[PET-OMat-S (machine-learned potential)] MnP-type nickel monosilicide, (100) face, 7.7 Å film: γ_surf = 1.98 J m⁻²